Task: estimate the HSE06 result for Cs3BO3 [#176].
Answer: computed minimum direct band gap 1.966 eV

Task: estimate the r2SCAN result for CrMn2Ga [#225] ((001) in-plane biaxial strain of +2.4%, no out-of-plane cell relaxation) (remark: doubtful: the run may have ended in a false, metastable or unconverged electronic or spin state).
Answer: lowest q = 0 optical phonon frequency ν_opt (minus sign if imaginary) 160.8 cm⁻¹

Q: What does HISS give for TaW3 [#71] (-1% (001) biaxial strain)?
A: The mean atomic volume is 16.0 A^3/atom.

Q: What does r2SCAN give for Hf5Mo [#65] (same cell size and shape as Ta5Mo)?
A: The lowest q = 0 optical phonon frequency ν_opt (minus sign if imaginary) is 39.85 cm⁻¹.

Q: What does PBEsol give for HfVTi2N4 [#47]?
A: The elastic-constant Debye temperature T_D is 720.8 K.

Q: What does PBEsol give for Cd4ZnS4Se [#160] (+3.6% (0001) biaxial strain)?
A: The lowest q = 0 optical phonon frequency ν_opt (minus sign if imaginary) is 30.09 cm⁻¹.

Q: What does TM give for Ag2CdGeS2Te2 [#5]?
A: The mean atomic volume is 25.6 A^3/atom.

Task: estimate the PET-OMat-S (machine-learned potential) result for Sc2NbVO7 [#8].
Answer: Voigt–Reuss–Hill shear modulus 41.03 GPa, aggregate Young's modulus Y (VRH) 110.2 GPa, maximum zone-centre phonon frequency ω_max of the modelled cell 934.1 cm⁻¹, Hill-averaged Poisson ratio 0.343, polycrystalline longitudinal sound velocity 6.823 km/s and v_t (polycrystal) 3.332 km/s